Computed values

formula, space group, system, observed, method, remark, result
Ge3Si5, R3m, "neutral Ge vacancy (site 1 of 3), 32-atom cell", -, rSCAN, -, calculated energy separation between the highest filled and lowest empty states 0.000 eV
CsRb3Li2In2Cl12, "R3m, No. 160", -, -, SevenNet-0 (machine-learned potential), -, highest phonon frequency at q = 0 for the cell used in the calculation 298.1 cm-1; mixing energy relative to Cs2LiInCl6 and Rb2LiInCl6 in the R-3m structure 0.499 meV per atom
B1 cesium fluoride, -, "(110) face, 8.5 Å film", -, DFT-PBE, doubtful: it includes the strain energy of another functional's geometry, γ_surf 0.21 J m⁻²
hexagonal zinc telluride, "P63mc, No. 186", "manganese incorporated on the zinc sublattice, 1 in 18", -, DFT-PBEsol, -, lattice constant a 4.289 angstrom; unit-cell parameter c 7.055 angstrom; average distance from the dopant site to its 4 nearest neighbors 2.662 angstrom; relative change in mean atomic volume 0.408 %
C15 HfW2, "Fd-3m, No. 227", -, a = 7.556 Å (MgCu2 type), DFT-r2SCAN, -, lattice constant a 7.586 angstrom
Ge2Sn, "P3m1, No. 156", -, -, AM05, doubtful, density of states within about 0.4 eV of the Fermi energy 0.084 states/eV per atom
Pd3CuSn4, "P-3m1, No. 164", "(10-10) face, 7.1 Å film", -, r²SCAN+D3(BJ)-ATM, -, work function Φ 4.23 eV
Si3GeN4O2, P1, -, -, PBE+D3(BJ), doubtful: it includes the strain energy of another functional's geometry, mixing energy relative to Ge2N2O and Si2N2O in the Cmc21 structure 2.750 meV per atom
In2Ga3As5, C2, "(100) surface, 18.5 Å film", -, DFT-PBEsol, -, γ_surf 0.83 J m⁻²
CaCd2P2, "P-3m1, No. 164", "(11-20) face, 4.3 Å film", -, DFT-r2SCAN, -, E_vac − E_CBM 3.35 eV
Ni2B (dinickel boride), "I4/mcm, No. 140", "(101) face, 6.4 Å film", -, DFT-r2SCAN, -, mean nearest-neighbor separation 2.018 angstrom; film thickness measured between the outermost atomic centers 5.179 angstrom; shortest nearest-neighbor distance 1.970 angstrom
W2MoSi6, "Fmmm, No. 69", "gallium incorporated on the silicon sublattice (next to 1 Mo, 5 Si and 4 W), 1 in 18", -, DFT-PBE, doubtful: it includes the strain energy of another functional's geometry, substitution energy E_sub 0.55 eV
AlCu, "R-3m, No. 166", "neutral aluminum vacancy, 32-atom cell, Al-rich", -, DFT-PBEsol, -, defect formation energy 1.31 eV
rock-salt titanium monocarbide, "Fm-3m, No. 225", "(110) face, 12.3 Å film", -, DFT (LDA), -, density of states within about 0.2 eV of the Fermi energy 0.374 states/eV per atom
Ge2CO2, "I-4m2, No. 119", -, -, DFT (LDA), -, calculated band gap 1.27 eV
Ta2O5 (tantalum(V) oxide), "Pmmn, No. 59", "(010) face, 19.5 Å film", -, DFT-PBEsol, -, γ_surf 0.77 J m⁻²